Computed values

- PbZrO3 (P4mm, tetragonal), +2% biaxial strain in the (001) plane, other dimensions held: PET-MAD-S 1.6 (machine-learned potential) E(ε) − E(0) 11.28 meV per atom, average in-plane normal stress (+ tensile, − compressive) 5.896 GPa